Computed values

formula; space group; case; theory; remark; result
β-MnNi; -; Pt incorporated on the Ni sublattice, 1 of 16 replaced; GGA-PBEsol; -; "density of states within about 0.4 eV of the Fermi energy 0.801 states/eV per atom; spin polarisation of the electronic states near the Fermi level -40.00 %; total spin magnetic moment of the cell 68.88 Bohr magnetons; maximum atom-resolved spin moment 3.362 Bohr magnetons"
Zr3Sn; Fm-3m; neutral Sn-on-Zr antisite (next to 8 Zr), 32-atom cell; GGA-PBEsol; -; density of states within about 0.4 eV of the Fermi energy 1.054 states/eV per atom
orthorhombic MoNb2Si6; No. 21; -; rSCAN; -; density of states within about 0.4 eV of the Fermi energy 0.294 states/eV per atom
monoclinic NbZr3Hf2N6; No. 10; neutral N-site vacancy (next to 2 Hf, 2 Nb and 2 Zr), 24 atoms per supercell; GGA-PBEsol; -; density of states within about 0.4 eV of the Fermi energy 0.330 states/eV per atom
Zn4ZrSb2As2; P4/mmm; -; GGA-PBEsol; -; density of states within about 0.4 eV of the Fermi energy 0.293 states/eV per atom
orthorhombic SnAlCu6; No. 25; -; WC; -; density of states within about 0.4 eV of the Fermi energy 0.292 states/eV per atom
trigonal GeSSe; No. 164; -; WC; -; density of states within about 0.4 eV of the Fermi energy 0.185 states/eV per atom
NiMoP2; P63/mmc; -; GGA-PBE; -; density of states within about 0.4 eV of the Fermi energy 0.322 states/eV per atom
CaNi4PbSi2; P-6m2; Fe substituting for Ni (7-fold site), 1 in 16; GGA-PBEsol; -; density of states within about 0.4 eV of the Fermi energy 0.626 states/eV per atom
Ta4CN2; I4/mmm; O substituting for N, 25% O; r²SCAN; -; density of states within about 0.4 eV of the Fermi energy 0.362 states/eV per atom
TiHfS2Se2; -; two-dimensional (2D) nanosheet; WC; doubtful; density of states within about 0.4 eV of the Fermi energy 0.161 states/eV per atom
rhombohedral iron palladium; No. 166; neutral Fe-site vacancy, 32 atoms per supercell; GGA-PBE; -; "density of states within about 0.4 eV of the Fermi energy 1.008 states/eV per atom; spin polarisation of the electronic states near the Fermi level -65.07 %; total spin magnetic moment of the cell 48.31 Bohr magnetons; maximum atom-resolved spin moment 2.976 Bohr magnetons"
trigonal Sn2AuLi; No. 164; In incorporated on the Li sublattice, 1 of 9 replaced; LAK; -; density of states within about 0.4 eV of the Fermi energy 0.307 states/eV per atom
tetragonal MnMg6LiO8; No. 123; -; r²SCAN; -; "density of states within about 0.4 eV of the Fermi energy 0.032 states/eV per atom; spin polarisation of the electronic states near the Fermi level 99.88 %; maximum atom-resolved spin moment 3.316 Bohr magnetons"
B2CTe; R3m; -; r²SCAN; -; density of states within about 0.4 eV of the Fermi energy 0.202 states/eV per atom
full-Heusler MnCo2Si; -; Sn incorporated on the Si sublattice, 1 of 8 replaced; GGA-PBEsol; -; "density of states within about 0.4 eV of the Fermi energy 0.398 states/eV per atom; total spin magnetic moment of the cell 40 Bohr magnetons; maximum atom-resolved spin moment 2.903 Bohr magnetons"
orthorhombic BeGeCTe; No. 24; neutral Te-site vacancy, biaxial ε∥ = +3%, (010) plane in the ordered lattice's basis, cell size 32 atoms; DFT-LDA; doubtful: the average over energy may be far from the value at the Fermi level itself, and can even change the other way; density of states within about 0.4 eV of the Fermi energy 0.235 states/eV per atom
hexagonal AlCdTi4C2; No. 187; neutral Al-site vacancy, 32 atoms per supercell; GGA-PBEsol; -; density of states within about 0.4 eV of the Fermi energy 0.640 states/eV per atom
CaPd2Ge2; I4/mmm; Sr substituting for Ca, 1 in 5; GGA-PBEsol; -; density of states within about 0.4 eV of the Fermi energy 0.521 states/eV per atom
tetragonal PbMg2P2; No. 115; -; r²SCAN; -; density of states within about 0.4 eV of the Fermi energy 0.323 states/eV per atom
orthorhombic GaAu; No. 62; Si incorporated on the Ga sublattice, 12.5% Si doping; WC; doubtful: the k-mesh, or the interpolation on it, may be too coarse; density of states within about 0.4 eV of the Fermi energy 0.262 states/eV per atom
orthorhombic Hf3CN2; No. 71; -; GGA-PBE; -; "density of states within about 0.4 eV of the Fermi energy 0.254 states/eV per atom; unscreened plasma energy averaged over polarisation directions 7.111 eV; orientation-averaged ρλ product 9.500 10⁻¹⁶ Ω m²; mixing enthalpy with respect to Fm-3m HfN and Fm-3m HfC -59.77 meV/atom"
tetragonal Os2CsO6; No. 141; -; GGA-PBEsol; -; density of states within about 0.4 eV of the Fermi energy 0.591 states/eV per atom
ZnBeSi2C2S2; -; two-dimensional (2D) nanosheet; GGA-PBE; -; density of states within about 0.4 eV of the Fermi energy 0.161 states/eV per atom